DFT results

1. CaCuH2 (space group P4/mmm): r²SCAN magnetization M 0.00 μ_B/atom
2. Lu2Ni (space group I4/mcm): r²SCAN magnetization M 0.00 μ_B/atom
3. SrSb3 (space group Fm-3m): PBEsol magnetization M 0.00 μ_B/atom
4. TiAuAl (space group P63/mmc): r²SCAN magnetization M 0.00 μ_B/atom